- non-crystalline HfO2 with 6.7 surface OH groups per square nanometer, 3-hexyne adsorbed, 10 Pa gas pressure, 1.19 nm² cell: transition-state theory on r2SCAN+rVV10 (remark: not checked against measurements; one patch of a glass that a learned potential made) log10 of the equilibrium fractional coverage by the intact molecule at 250 °C, ignoring reactions -4.4
- pristine W(110), dichlorobis(cyclopentadienyl)hafnium adsorbed on a full inhibitor layer of acetylacetone (enol) (bound by Hacac → C5H7O2* + ½ H2; 2.7 per nm²), less one molecule per cell,, 10 Pa gas pressure, 1.48 nm² cell: transition-state theory on r2SCAN+rVV10 (remark: not checked against measurements; with estimated vibrations) log10 of the equilibrium fractional coverage by the intact molecule at 250 °C, ignoring reactions 0.0
- bare Mo(110), (benzene)(1,3-cyclohexadiene)ruthenium adsorbed, 1.12 nm² cell, gas at 10 Pa: transition-state theory on optB88-vdW//r2SCAN+rVV10 (remark: not checked against measurements; crowded by its periodic images; the adsorbed molecule has a nearly broken bond) log10 of the equilibrium fractional coverage by the intact molecule at 250 °C, ignoring reactions 0.0
- Ru(0001) surface with a full monolayer of hydrogen adsorbed at fcc sites, HfCl4 adsorbed, 10 Pa gas pressure, 1.01 nm² cell: transition-state theory on r2SCAN+rVV10 (remark: not checked against measurements; another reaction may be faster) log10 of the equilibrium fractional coverage by the intact molecule at 250 °C, ignoring reactions -8.2
- β-Si3N4(0001) with 6.0 OH and 6.0 NH per nm², carrying the product of O-H* + Ru(tmm)(CO)3 → O-Ru(CO)3(tmm·H)*, H2 adsorbed, 1.50 nm² cell, gas at 10 Pa: transition-state theory on optB88-vdW//r2SCAN+rVV10 (remark: not checked against measurements; the slab has a lower form) log10 of the equilibrium fractional coverage by the intact molecule at 250 °C, ignoring reactions -7.4
- pristine Cu(111), tetrakis(dimethylamido)hafnium adsorbed on a full inhibitor layer of butylamine (bound by BuNH2 → C4H10N* + ½ H2; 6.1 per nm²), less one molecule per cell,, 10 Pa gas pressure, 1.48 nm² cell: transition-state theory on rev-vdW-DF2//r2SCAN+rVV10 (remark: not checked against measurements; with estimated vibrations) log10 of the equilibrium fractional coverage by the intact molecule at 250 °C, ignoring reactions -11.0
- non-crystalline SiO2 with 4.1 surface OH groups per square nanometer, 1,2,4-triazole adsorbed, 10 Pa gas pressure, 1.45 nm² cell: transition-state theory on ωB97M-V//r2SCAN+rVV10 (remark: not checked against measurements; one patch of a glass that a learned potential made; the slab has a lower form) log10 of the equilibrium fractional coverage by the intact molecule at 250 °C, ignoring reactions -1.7
- non-crystalline Al2O3 with 7.2 surface OH groups per square nanometer, MoOF4 adsorbed on a full inhibitor layer of acetylacetone (enol) (bound by Hacac + OH* → C5H7O2* + H2O; 3.6 per nm²), less one molecule per cell,, 10 Pa gas pressure, 1.11 nm² cell: transition-state theory on rev-vdW-DF2//r2SCAN+rVV10 (remark: not checked against measurements; one patch of a glass that a learned potential made; the slab has a lower form; with estimated vibrations) log10 of the equilibrium fractional coverage by the intact molecule at 400 °C, ignoring reactions -7.1
- bare TiN(100) slab, butanoic acid adsorbed, 10 Pa gas pressure, 1.16 nm² cell: transition-state theory on optB88-vdW//r2SCAN+rVV10 (remark: not checked against measurements) log10 of the equilibrium fractional coverage by the intact molecule at 250 °C, ignoring reactions -1.8